compound	symmetry	case	functional	spin density integrated over the atom's Voronoi cell [electrons]
diamond cubic Si	Fd-3m, cubic	Cr_Si, charge -1, spin 3/2, about C3v symmetry, nucleus: Si with 4 Si at 2.33 to 2.36 Å, 4.01 Å from the atom with the most spin, mean of 3 alike	DD-PBE0 on HSE06 geometries	0.021
4H-CSi	P63mc, hexagonal	Mn_Si, 4H polytype, charge -1, spin 2, on the quasi-cubic site of Si, about Cs symmetry, nucleus: Si with 4 C at 1.83 to 1.90 Å, 3.09 Å from the atom with the most spin, mean of 2 alike, the higher in isotropic coupling's size of 2 such	DD-PBE0 on HSE06 geometries	0.024
monoclinic HfO2	P21/c	Si on Hf's site next to a vacancy of O, charge -1, spin 1/2, on the O site with 3 Hf at a mean 2.08 Å, about C1 symmetry, nucleus: Hf with 6 O at 2.02 to 2.27 Å and 1 Si at 2.75 Å, 2.75 Å from the atom with the most spin	DD-PBE0 on HSE06 geometries	0.142